DFT results

hydroxylated (101) face of α-cristobalite (SiO$_2$) bearing 4.9 Q³ silanols per nm², etch step (*O)3Si(CH3) + HF(g) + H2O(g) → (*O)2SiF(CH3) + *OH + H2O(g) (HF breaking the Si-O back bond, with H2O as the proton's relay), cell area 1.63 nm²; RPBE//r2SCAN+rVV10 (remark: r2SCAN+rVV10 missed its lab check on barriers); activation barrier relative to the adsorbed reactants 1.95 eV; TS energy relative to isolated reactants 1.19 eV; activation barrier in the backward direction from an intermediate 0.06 eV
Si(001)-(2×1):H surface, apart from the reacting sites, reaction SiH3CH3(g) → SiH3* + CH3* (dissociative adsorption) at neighbouring atoms of two dimers in one row (bare Si and bare Si), 2.36 nm² supercell; RPBE//r2SCAN+rVV10 (remark: r2SCAN+rVV10 missed its lab check on barriers); activation barrier relative to the adsorbed state 1.05 eV; E$_{TS}$ relative to separated reactants 1.13 eV; barrier for the reverse reaction 3.10 eV; E$_a$,overall (largest energy increase from any state to a later one) 1.13 eV